Q: What does r2SCAN meta-GGA give for Ca₂Pt₄AuGe₃ (calcium platinum gold germanide) in P4̄m2?
A: The real part of the dielectric function at 633 nm is -7.9 and the ε_2 at 633 nm is 15.

Task: estimate the r2SCAN meta-GGA result for Hf₆ZnGa₂ intermetallic in P6̄2m.
Answer: real part of the dielectric function at 633 nm 0.48 and ε_2 at 633 nm 25

Task: estimate the r2SCAN meta-GGA result for Hf₂Ni₂Cu intermetallic in Immm.
Answer: real part of the dielectric function at 633 nm -3.3 and ε_2 at 633 nm 22

Task: estimate the r2SCAN meta-GGA result for Ag2Au4Ga in C2/m.
Answer: real part of the dielectric function at 633 nm -18 and ε_2 at 633 nm 13

Task: estimate the r2SCAN meta-GGA result for Pd2PtAg6 in C2/m.
Answer: real part of the dielectric function at 633 nm -6.8 and ε_2 at 633 nm 15

Task: estimate the r2SCAN meta-GGA result for Rh₇Ir₂ intermetallic in P3̄1m.
Answer: real part of the dielectric function at 633 nm -37 and ε_2 at 633 nm 37

Task: estimate the r2SCAN meta-GGA result for Nb₂Ga intermetallic in P4₂/mnm.
Answer: real part of the dielectric function at 633 nm -5.3 and ε_2 at 633 nm 26

Task: estimate the r2SCAN meta-GGA result for Mg3Pd3Ga in R-3m.
Answer: real part of the dielectric function at 633 nm -14 and ε_2 at 633 nm 7.5

Q: What does r2SCAN meta-GGA give for Ca₆Zn₅Sn intermetallic in Immm?
A: The real part of the dielectric function at 633 nm is -4.8 and the ε_2 at 633 nm is 12.

Q: What does r2SCAN meta-GGA give for TmPdZn intermetallic in Pnma?
A: The real part of the dielectric function at 633 nm is -7.1 and the ε_2 at 633 nm is 17.

Q: What does r2SCAN meta-GGA give for Ba₂PtAuZn₆ intermetallic in Fm3̄m?
A: The real part of the dielectric function at 633 nm is 14 and the ε_2 at 633 nm is 18.

Task: estimate the r2SCAN meta-GGA result for Ba₂PdPt₄Ge₃ (barium palladium platinum germanide) in P4̄m2.
Answer: real part of the dielectric function at 633 nm -2.0 and ε_2 at 633 nm 13

Task: estimate the r2SCAN meta-GGA result for CuAg₂ intermetallic in I4/mmm.
Answer: real part of the dielectric function at 633 nm -15 and ε_2 at 633 nm 2.6

Q: What does r2SCAN meta-GGA give for YPtSi (yttrium platinum silicide) in I4₁md?
A: The real part of the dielectric function at 633 nm is -7.1 and the ε_2 at 633 nm is 13.

Task: estimate the r2SCAN meta-GGA result for MoZn2 in Fd-3m.
Answer: real part of the dielectric function at 633 nm 5.5 and ε_2 at 633 nm 25

Task: estimate the r2SCAN meta-GGA result for ScTi₂InC (scandium titanium indium carbide) in P4/mmm.
Answer: real part of the dielectric function at 633 nm 14 and ε_2 at 633 nm 18

Q: What does r2SCAN meta-GGA give for Au₂GeSb in R3̄m?
A: The real part of the dielectric function at 633 nm is -27 and the ε_2 at 633 nm is 23.

Task: estimate the r2SCAN meta-GGA result for In₂GaSn₂ intermetallic in C2/m.
Answer: real part of the dielectric function at 633 nm -46 and ε_2 at 633 nm 21

Q: What does r2SCAN meta-GGA give for ScAg₂Au intermetallic in Pmmn?
A: The real part of the dielectric function at 633 nm is -0.02 and the ε_2 at 633 nm is 17.

Task: estimate the r2SCAN meta-GGA result for LaYSc₂S₄ (lanthanum yttrium scandium sulfide) in P2/m.
Answer: real part of the dielectric function at 633 nm -5.2 and ε_2 at 633 nm 2.3

Q: What does r2SCAN meta-GGA give for LuRh₃C (lutetium rhodium carbide) in Pm3̄m?
A: The real part of the dielectric function at 633 nm is 16 and the ε_2 at 633 nm is 21.

Q: What does r2SCAN+rVV10 give for LiMn3S4F2 in P-3m1?
A: The real part of the dielectric function at 633 nm is 5.3 and the ε_2 at 633 nm is 5.9.

Task: estimate the r2SCAN meta-GGA result for ScPd3Ga2 in P63/mmc.
Answer: real part of the dielectric function at 633 nm -2.7 and ε_2 at 633 nm 7.9

Q: What does r2SCAN+rVV10 give for BaSrMgRh intermetallic in R3m?
A: The real part of the dielectric function at 633 nm is -2.4 and the ε_2 at 633 nm is 10.

Task: estimate the r2SCAN meta-GGA result for CaPt₂O₆ (calcium platinum oxide) in P3̄1m.
Answer: real part of the dielectric function at 633 nm 4.4 and ε_2 at 633 nm 0.94

Task: estimate the r2SCAN meta-GGA result for BaMgAg₂ intermetallic in R3̄m.
Answer: real part of the dielectric function at 633 nm -9.8 and ε_2 at 633 nm 6.9

Q: What does r2SCAN meta-GGA give for Zr₄BiSbAs₂ in P6̄m2?
A: The real part of the dielectric function at 633 nm is 4.7 and the ε_2 at 633 nm is 18.

Task: estimate the r2SCAN meta-GGA result for FeIr4Ga3 in P4/mmm.
Answer: real part of the dielectric function at 633 nm 8.2 and ε_2 at 633 nm 19

Q: What does r2SCAN meta-GGA give for La2GaSi2 in Immm?
A: The real part of the dielectric function at 633 nm is 0.51 and the ε_2 at 633 nm is 26.

Task: estimate the r2SCAN meta-GGA result for Ti₂RuGa₂ intermetallic in P4/mbm.
Answer: real part of the dielectric function at 633 nm 7.8 and ε_2 at 633 nm 29

Q: What does r2SCAN meta-GGA give for ScCuP₂ (scandium copper phosphide) in Fmm2?
A: The real part of the dielectric function at 633 nm is 11 and the ε_2 at 633 nm is 21.

Q: What does r2SCAN meta-GGA give for ScTa₄Mn₅ intermetallic in P4/mmm?
A: The real part of the dielectric function at 633 nm is 7.0 and the ε_2 at 633 nm is 28.